## a bilayer of GaSe-type In2SSe (S-In-In-Se from the bottom) on InSe midway between AbbA BccB and AbbA CaaC stacking, sites lettered from the bottom, anions in capitals, strained to a common lattice
rev-vdW-DF2 results
remark: not checked against measurements; sensitive to the choice of valence shells
energy relative to AbbA BccB stacking: 21.66 meV per unit cell
interlayer spacing between the facing atomic planes: 3.103 Å